Task: estimate the DFT (r2SCAN) result for Sc6O5 (021) [C2/m, no. 12].
Answer: surface energy 1.39 J m-2

Q: What does r2SCAN+rVV10 give for CuAlTeSe [Cc, no. 9]?
A: The calculated density is 5.12 g/cm³, the E_hull (compound itself excluded from the hull) is 15 meV atom⁻¹ and the E_coh is 3.82 eV/atom.

Q: What does DFT (r2SCAN) give for η-Hf3N2 (01-18)?
A: The work function φ is 2.75 eV.

Task: estimate the DFT (r2SCAN) result for KPd2Pb2 (001) [I4/mmm, no. 139].
Answer: surface energy 0.36 J m-2

Q: What does DFT (r2SCAN) give for MnCuGa [P63/mmc]?
A: The calculated density is 7.57 g/cm³, the E_hull (compound itself excluded from the hull) is -2 meV atom⁻¹, the E_coh is 3.51 eV/atom and the DOS at the Fermi level is 0.28 per eV per atom.

Task: estimate the DFT (r2SCAN) result for BiSc3Te2 (103) [Immm, no. 71].
Answer: surface energy 0.38 J m-2

Task: estimate the DFT (r2SCAN) result for Hf2ZrN (10-11) [P63/mmc, no. 194].
Answer: surface energy 1.94 J m-2

Task: estimate the r2SCAN, harmonic result for HfTi2N [Cmmm, no. 65].
Answer: minimum optical phonon frequency at q = 0 (r2SCAN, imaginary given as negative) 149 cm⁻¹, highest zone-centre mode frequency from r²SCAN, neglecting LO–TO splitting 644 cm⁻¹, lowest wavenumber of the cell-doubling phonons calculated with r2SCAN (negative if imaginary) 73 cm⁻¹, r2SCAN most negative phonon frequency (0 if no imaginary modes) 0 cm⁻¹, maximum phonon energy ħω_max (r²SCAN) 650 cm⁻¹ and average phonon frequency (r2SCAN) 297 cm⁻¹

Task: estimate the r2SCAN+rVV10 result for LaBi2O4I [P4/mmm].
Answer: compression modulus 71 GPa

Task: estimate the r2SCAN+U result for CsMnVF6 [Imma].
Answer: largest site-resolved magnetic moment 4.21 Bohr magnetons, magnetisation μ0M 0.00 T and FM stabilisation energy against the most favourable competing order -4 meV per magnetic atom

Task: estimate the AMSET without the carriers' screening of phonons (r2SCAN's bands fitted to HSE06's, with spin-orbit coupling) result for GaNbI8 [C2/m, no. 12] (temperature: 600, bands: hse06, carriers: holes, doping: 19).
Answer: AMSET-predicted Seebeck coefficient α at nh = 10¹⁹ cm⁻³ and T = 600 K 454 uV/K, p-type PF_max (AMSET, 600 K) 1.0 μW/(cm K²), p-type PF_max (AMSET, best axis, 600 K) 1.3 μW/(cm K²), AMSET peak σS² along the most favorable axis divided by σS² along the least favorable axis at equal p-type doping and 600 K 1.8 and peak p-type ZT at 600 K with an assumed lattice thermal conductivity 0.06

Task: estimate the Ziman's formula (on r2SCAN's electron-phonon coupling, with PBEsol's spin-orbit correction) result for Hf2ZnN [Cmcm, no. 63].
Answer: temperature coefficient of the phonon-limited resistivity at 300 K (r2SCAN, with any spin-orbit correction) 0.376 % per K

Task: estimate the DFT (r2SCAN) result for Cu2ZnSiTeS3 [Pmn21, no. 31].
Answer: computed VBM–CBM gap 1.14 eV

Task: estimate the hybrid DFT (HSE06) result for X2-Y2SiO5 [C2/c].
Answer: κph at 300 K along the most thermally conductive direction, from the BTE at the HSE06 level 3.97 W/m·K

Task: estimate the r2SCAN, with independent particles result for Ca2Pd6As3 [P-62m, no. 189].
Answer: 365 nm k value of the film 2.36 and index of refraction of the film at 365 nm 1.54

Task: estimate the DFT (r2SCAN) result for Zr2Au2In [P4/mbm, no. 127].
Answer: calculated density 11.14 g/cm³, E_hull (compound itself excluded from the hull) 45 meV atom⁻¹, E_coh 4.70 eV/atom and DOS at the Fermi level 0.50 per eV per atom

Task: estimate the r2SCAN+rVV10 result for Ga4GeSb2Se [I-42m, no. 121].
Answer: computed Eg (direct) 0.37 eV

Task: estimate the r2SCAN+rVV10 with independent particles and HSE06's gap result for In4Sb2S9 [P-3c1, no. 165].
Answer: polarization anisotropy of the absorption onset 0.18 eV, independent-particle electronic dielectric constant 9.90, maximum theoretical power conversion efficiency (PCE) of a solar absorber layer 500 nm thick 27.8 % and α(589 nm) 12.09 per μm

Task: estimate the DFT (r2SCAN) result for VW7 [P4/mmm, no. 123].
Answer: E_form -0.06 eV/atom

Task: estimate the hybrid DFT (HSE06) result for BaSn2P2 [R-3m, no. 166].
Answer: net magnetic moment μ 0.00 Bohr magnetons per atom

Q: What does DFT (r2SCAN) give for KTbGeS4 [P21, no. 4]?
A: The E_form is -1.47 eV/atom.

Task: estimate the r2SCAN+rVV10 result for antiperovskite Sr3BiN.
Answer: calculated density 5.73 g/cm³, E_hull (compound itself excluded from the hull) -175 meV atom⁻¹ and E_coh 3.73 eV/atom

Q: What does DFT (r2SCAN) give for Ca2Rh2Al [C2/c, no. 15]?
A: The compression modulus is 78 GPa.

Task: estimate the r2SCAN+rVV10, at 0 K, by one route result for Gd4Al4O11 [Pm].
Answer: spontaneous electric polarisation (Ps) 0.6 μC cm⁻²